DFT results

Formula & System & Method & Remark & Cu 2p3/2 BE (vs. EF, one-point calibration to experiment) [eV] & ΔBE(Cu 2p3/2) vs. the substrate peak [eV] & Initial-state component of the Cu 2p3/2 binding energy shift with respect to the substrate line [eV] & ΔBE_final(Cu 2p3/2) vs. substrate peak [eV] \\
\hline
clean Cu(111) & surface Cu atom (bonded to 9 Cu, and to I of the adsorbate; level with the adsorbate-free surface's top heavy atom; one of 5 alike) beside reacted SiH2I2 (split into H2ISi (on Cu) and I (on Cu)), θ = 1.14 nm⁻² & r²SCAN ΔSCF on r²SCAN+rVV10 geometries & its lab check passed, but had no case like this; other products may be lower & 932.70 & -0.10 & -0.21 & 0.11 \\